Simulation summary

compound; space group; case; theory; calculated energy band gap [eV]
Zr3TeS3Se2; Cm, #8; -; hybrid DFT (HSE06); 0.5
BaMgGe; F-43m, #216; -; hybrid DFT (HSE06); 0.4
LaC8; P6/mmm, #191; -; DFT (r2SCAN); 0.0
ordered In0.25Ga0.25Al0.5N; I-4, #82; +3% biaxial strain in the (001) plane, other dimensions held; MS0; 2.1
Y3AlN4; R-3m, #166; -; hybrid DFT (HSE06); 1.3
TiHf2CN2; I4mm; -; DFT (r2SCAN); 0.0
As4S5; P21, #4; -; DD-RSH-CAM; 2.9
LiCaP; P-62m; -; DFT (r2SCAN); 1.8